Computed values

compound; symmetry; system; functional; remark; bulk modulus [GPa]; experiment
ZrNbCN; Pmma; -; SevenNet-0 (machine-learned potential); -; 260; -
Cu2GeSTe2; Imm2; -; PET-OMat-S (machine-learned potential); -; 55; -
TiCu5; Cmmm; -; EAM (force field); doubtful: it relaxed to a cell whose proportions differ from the given one's by over 8%; 63; -
Ga4Se3STe2; Cm; -; SevenNet-l3i5 (machine-learned potential); -; 23; -
NbMoW6; Pmmn; 2 + 2 superlattice; PET-OMat-S (machine-learned potential); -; 273; -
ZrSnS2TeSe; Cc; superlattice period 1 + 1; SevenNet-l3i5 (machine-learned potential); -; 29; -
Cs2BiSbS4; R3m; 1 + 1 superlattice; PET-OMAD-S (machine-learned potential); -; 38; -
LiSeAsS; Pm; -; PET-MAD-S 1.6 (machine-learned potential); -; 29; -
ZrPdPtSiGe; C222; 1 + 1 superlattice; PET-OMAD-S (machine-learned potential); -; 166; -
Sr3CaCuAgSb2; Pmm2; superlattice period 1 + 1; MACE-MPA-0 (machine-learned potential); -; 31; -
LaPdAl2; Cmcm; -; PET-MAD-S 1.6 (machine-learned potential); -; 78; -
SrPb2; P-3m1; -; r2SCAN; -; 34; -
Ru3P2; P-3m1; -; PET-OMAD-S (machine-learned potential); -; 229; -
cubic perovskite CaZrO3; -; -; AFQMC; -; 169; CaZrO3 (Pnma): bulk modulus = 154 GPa
ZrCu2Ag3; Imm2; -; MACE-MPA-0 (machine-learned potential); -; 115; -
Ti2GaO; P6_3/mmc; -; SevenNet-0 (machine-learned potential); -; 131; -
Fe2Pd3Au; Cmmm; -; PET-OMat-S (machine-learned potential); -; 142; -
NiAs-type AlP; P63/mmc; -; GFN1-xTB (tight binding); -; 85; AlP (F-43m): bulk modulus = 95 GPa
Sc4Fe4Si3Ge; Pm; -; PET-OMat-S (machine-learned potential); -; 133; -
PdNi3; P6_3/mmc; -; PET-OMat-S (machine-learned potential); -; 187; -
MgZnC; R-3m; superlattice period 2 + 2; PBEsol; -; 117; -
LaAlTe2; Pm; -; PBEsol; -; 55; -
Cu4Ge2Se3S3; Pmm2; superlattice period 1 + 1; PET-OMAD-S (machine-learned potential); -; 74; -
Cu2InAlS2Te2; P1; -; PET-MAD-S 1.6 (machine-learned potential); -; 60; -
Pt2B; Pnnm; -; HSE06; -; 244; -
TiSnS4; I-4; superlattice period 1 + 1; PET-OMat-S (machine-learned potential); -; 11; -
YCoFeSiGe; P-4m2; superlattice period 1 + 1; PET-OMat-S (machine-learned potential); -; 135; -
Nb2Co4AlGa; P4/nmm; superlattice period 2 + 2; MACE-MPA-0 (machine-learned potential); -; 209; -
rock-salt ZrC; Fm-3m; -; PET-MAD-S 1.6 (machine-learned potential); -; 210; bulk modulus = 209 GPa (ultrasonic)
FePdNi4; P-3m1; superlattice period 1 + 1; EAM (force field); -; 152; -
Pt6AgAu; P4/mmm; superlattice period 1 + 1; MACE-MPA-0 (machine-learned potential); -; 197; -
NpAlGa; P6/mmm; 1 + 1 superlattice; MACE-MPA-0 (machine-learned potential); -; 70; -